Simulation summary

formula & space group & system & functional & remark & result \\
\hline
FeTaO4 & P2/c & (010) surface, ending in 2 O over Fe, from the bulk band edges & DFT-HSE06 & - & ionization energy 8.0 eV \\
orthorhombic HoCuS$_{2}$ & Pnma & F$_{\mathrm{S}}$ defect, multiplicity 4, Wyckoff letter c, fractional position 0.3, 0.25, 0.26 & r2SCAN with HSE06 band edges & - & emission width at 300 K (hole capture at charge -1) 0.46 eV \\
BaPdS2 & Cmcm & (110) surface, ending in Ba over S & r2SCAN+rVV10 & - & surface energy 0.5 J/m² \\
tetragonal Nb$_{5}$Ga$_{3}$(110) surface & I4/mcm & top layer a half layer of Ga, then 2 Nb & DFT-r2SCAN & - & outer atoms move out from slab middle (Ga) -0.05 Å \\
rhombohedral Sc$_{4}$Pd$_{2}$AuZn(10$\bar{1}$1) surface & R$\bar{3}$m & top layer a half layer of Zn, then Sc & DFT-r2SCAN & - & outer atoms move out from slab middle (Zn) -0.09 Å \\
G-phase V$_{6}$Ni$_{16}$Si$_{7}$(100) surface & - & top layer a half layer of Si, then V & DFT-r2SCAN & - & surface energy 2.4 J/m² \\
hexagonal YAuIn(10$\bar{1}$0) surface & P$\bar{6}$2m & top layer YAuIn, then In & DFT-r2SCAN & - & work function 4.0 eV \\
Cd2SnGeP4 & I-4 & neutral P vacancy, P-rich & DFT-r2SCAN & - & unrelaxed formation energy 2.38 eV; change of net moment 1 μB \\
orthorhombic Ba$_{5}$Se$_{4}$S & Immm & K$_{\mathrm{Ba}}$ defect, 2a position with (x, y, z) = (0, 0, 0) & DD-RSH-CAM & further charges may be stable & transition level above valence band (+1/-1) 0.41 eV; transition level below conduction band (+1/-1) 3.08 eV \\
monoclinic InGaZnO$_{4}$ & P2/m & F$_{\mathrm{O}}$-W$_{\mathrm{In}}$ pair, ordered alloy & DFT-HSE06 & F_O–W_In(+4) may not be converged & transition level above valence band (+4/+3) 1.65 eV; transition level below conduction band (+4/+3) 1.33 eV \\
Fe5Al8 & I-43m & (110) surface, ending in Al over Fe3Al2 & DFT-r2SCAN & - & outer atoms move out from slab middle (Al) -0.20 Å \\
alpha-quartz SiO$_{2}$ & - & Al$_{\mathrm{Si}}$-As$_{\mathrm{Si}}$ pair & DFT-HSE06 & - & net spin moment (charge +1) 1 μB; net spin moment (charge 0) 0 μB; net spin moment (charge -2) 0 μB \\
monoclinic Sr$_{2}$SiS$_{4}$ & P2$_{1}$/m & v$_{\mathrm{Si}}$ defect, in the growth limit that most favours this defect & r2SCAN with HSE06 band edges & further charges may be stable; By its imaginary polar vibration the perfect crystal would distort at 0 K, and these numbers are for the undistorted form & formation energy with Fermi level at valence band top (charge -4) 9.73 eV \\
monoclinic Ca$_{4}$Ta$_{2}$O$_{9}$ & P2$_{1}$/c & Li$_{\mathrm{Ca}}$ defect, reduced coordinates (0.38, 0.02, 0.07), position 4e & DFT-HSE06 & further charges may be stable & transition level above valence band (+1/-1) 1.00 eV; transition level below conduction band (+1/-1) 4.58 eV \\
monoclinic Y$_{2}$Cr$_{2}$C$_{3}$(100) surface & C2/m & top layer C, then Y and, on the other side, top layer Y, then Cr & DFT-r2SCAN & - & mean surface energy 2.07 J/m²; mean tensile surface stress averaged over directions 0.4 N/m \\
chalcopyrite BeSnAs$_{2}$ & I$\bar{4}$2d & v$_{\mathrm{As}}$ defect & r2SCAN with HSE06 band edges & - & unpaired electrons (charge +1) 0.00; unpaired electrons (charge 0) 1; unpaired electrons (charge -1) 0.00 \\
triclinic SrCr$_{2}$(P$_{2}$O$_{7}$)$_{2}$($\bar{1}$12) surface & P$\bar{1}$ & top layer O, then a half layer of O and O, from the bulk band edges & r2SCAN+U & - & ionization energy 8.0 eV \\
Mg2HgCdS4 & I-42m & Fe on Mg's site & r2SCAN with HSE06 band edges & further charges may be stable & transition level above valence band (+1/0) 1.44 eV; transition level below conduction band (+1/0) 1.15 eV \\
olivine-type Mg$_{2}$SiSe$_{4}$ & - & Li$_{\mathrm{Mg}}$ defect, multiplicity 4, Wyckoff letter c, fractional position 0.23, 0.25, 0.49 & r2SCAN with HSE06 band edges & further charges may be stable & transition level above valence band (0/-1) 0.41 eV; transition level below conduction band (0/-1) 2.65 eV \\
triclinic Ca$_{5}$Ge$_{3}$O$_{11}$ & P$\bar{1}$ & Sb$_{\mathrm{Ge}}$ defect, lattice site 2i, frac. coords [0.21, 0.21, 0.02] & r2SCAN with HSE06 band edges & - & emission width at 300 K (hole capture at charge -1) 0.69 eV \\
orthorhombic BeSiAsP & I2$_{1}$2$_{1}$2$_{1}$ & C$_{\mathrm{As}}$ defect, in the growth limit that most favours this defect & r2SCAN with HSE06 band edges & - & formation energy with Fermi level at valence band top (charge 0) 2.29 eV; formation energy with Fermi level at valence band top (charge -1) 2.36 eV \\
monoclinic Hf$_{3}$O$_{3}$N$_{2}$ & Cm & v$_{\mathrm{N}}$ defect, 2a position with (x, y, z) = (0.16, 0, 0.51) & r2SCAN with HSE06 band edges & further charges may be stable & zero phonon line (electron capture at charge +2) 2.31 eV; relaxation energy (electron capture at charge +2) 0.68 eV; mean phonon energy (electron capture at charge +2) 56 meV; lower bound on the Huang Rhys factor (electron capture at charge +2) 12.2; classical barrier to nonradiative capture (electron capture at charge +2) 0.97 eV; emission peak if radiative (electron capture at charge +2) 1.62 eV \\
orthorhombic Ba$_{2}$ZnSe$_{3}$(101) surface & Pnma & top layer Ba, then 2 Se and Se & r2SCAN+rVV10 & - & surface energy 0.6 J/m² \\
tetragonal AgCuHgSiSe$_{4}$ & I$\bar{4}$ & Sr$_{\mathrm{Ag}}$ defect, in the growth limit that most favours this defect & r2SCAN with HSE06 band edges & further charges may be stable & formation energy with Fermi level at valence band top (charge +1) 0.82 eV; formation energy with Fermi level at valence band top (charge 0) 1.67 eV \\
monoclinic Cd$_{2}$Sn$_{2}$Sb$_{3}$P(110) surface & C2 & top layer Cd, then Sb and, on the other side, top layer Sb, then Sn & r2SCAN+rVV10 & - & mean surface energy 0.61 J/m²; mean tensile surface stress averaged over directions 0.4 N/m \\
pyrite-type CdS$_{2}$ & - & H$_{\mathrm{i}}$ defect, in the growth limit that most favours this defect & r2SCAN with HSE06 band edges & - & formation energy with Fermi level in mid gap 0.97 eV \\
monoclinic UHf$_{2}$S$_{6}$ & C2/m & - & r2SCAN+rVV10 & - & formation energy -1.7 eV per atom \\
cubic In$_{7}$AlP$_{8}$ & F$\bar{4}$3m & Sn$_{\mathrm{In}}$ defect, 4a site (0, 0, 0), most favorable growth conditions for the defect & r2SCAN+rVV10 with HSE06 band edges & - & formation energy with Fermi level in mid gap -0.06 eV \\
YOF & R-3m & Zr migration by the vacancy mechanism, rhombohedral, on Y's site, paired with a vacancy of Y, charge -2 & DFT-HSE06 & In r2SCAN the search met a form with two or more host atoms on other elements' sites, 3.0 eV under the path's top & migration barrier (within the (0 0 1) plane) 3.04 eV; top of the highest hop in which the guest moves 3.02 eV \\
hexagonal Sc$_{2}$(SeO$_{3}$)$_{3}$ & P6$_{3}$/m & S$_{\mathrm{O}}$ defect, 12i site at (0.17, 0.75, 0.58), under the growth conditions most favorable for the defect & r2SCAN with HSE06 band edges & further charges may be stable & formation energy with Fermi level in mid gap 3.74 eV \\
cubic Sr$_{2}$NF(100) surface & Fd$\bar{3}$m & top layer Sr, then NF, from the bulk band edges & DFT-HSE06 & - & electron affinity 0.5 eV \\
orthorhombic TaFeGe & Pnma & Fe–Ta antisite pair, charge: 0 & DFT-r2SCAN & - & energy to exchange two nearby atoms 1.54 eV \\